Formula & Functional & Remark & Result \\
\hline
amorphous Al67Si33 oxide & a learned potential & - & mass per unit volume 2.640 g/cc; total atomic number density 78.49 atoms/nm³; mean cation coordination number 4.272 \\
33.3Al2O3-49.3SrO-17.3SiO2 glass (mol%) & a learned potential & - & mass per unit volume 3.446 g/cc; total atomic number density 68.96 atoms/nm³; mean cation coordination number 5.079 \\
amorphous Ge29Si24Te31Se16 & r2SCAN with HSE06's shift & a learned potential made the glass & index of refraction at 1550 nm 3.739 \\
Si28C55H17 glass (1.963 g/cc) & r2SCAN+rVV10 & a learned potential made the glass & tensile modulus 121 GPa; mean bond length 1.805 Å; energy of formation ΔE_f 0.341 eV/atom; p -2.3 GPa \\
64.2HfO2-14.5Al2O3-11.3Sc2O3-10.1ZrO2 glass (mol%) & r2SCAN with HSE06's shift & a learned potential made the glass & calculated Tauc gap 5.51 eV; index of refraction at 633 nm 2.028 \\
amorphous Sn51Zn18In17Ga14 oxide & r²SCAN & a learned potential made the glass & static dielectric constant 14.2 \\
Fe57B20Nb13Co10 glass & r²SCAN & a learned potential made the glass & density (d) 7.658 g/cc; CN_avg 12.1; mean bond length 2.522 Å; energy of formation ΔE_f 0.00269 eV/atom \\
70.1ZnO-14.9Ga2O3-14.9In2O3 glass (mol%) & r2SCAN with HSE06's shift & a learned potential made the glass & index of refraction at 633 nm 2.035 \\
amorphous Zn63Hf30Sn7 oxide & r2SCAN+rVV10 & a learned potential made the glass & density (d) 7.236 g/cc; tensile modulus 111 GPa; mean cation coordination number 5.02; mean bond length 2.041 Å; energy of formation ΔE_f -2.38 eV/atom \\
34.2In2O3-34.9GeO2-30.9SiO2 glass (mol%) & r2SCAN+rVV10 & a learned potential made the glass & density (d) 5.099 g/cc; tensile modulus 79.4 GPa; mean cation coordination number 4.86; mean bond length 1.959 Å; energy of formation ΔE_f -2.06 eV/atom \\
Sb25Ag21Se54 glass & r2SCAN+rVV10 & a learned potential made the glass & density (d) 6.012 g/cc; tensile modulus 27.7 GPa; mean bond length 2.704 Å; energy of formation ΔE_f -0.140 eV/atom \\
61.7SiO2-13Al2O3-10.5La2O3-14.8SrO glass (mol%) & r²SCAN & a learned potential made the glass & static dielectric constant 9.15 \\